Calculated properties

formula, case, method, remark, N_α − N_β at R = 0.9 Å, N_α − N_β at R = 1 Å, N_α − N_β at R = 1.1 Å, N_α − N_β at R = 1.3 Å, N_α − N_β at R = 2 Å
neutral Re atom interacting with a second neutral Re atom in vacuum, lowest unrestricted SCF solution located, scalar-relativistic r²SCAN, "spin-contaminated, so the true ground state's may differ", 2, 2, 2, 0.00, 2